Computed values

When ZnBeTe2 (I-42d) is calculated with QSGW with the vertex, the vertex-corrected QSGW direct band gap is 3.35 eV.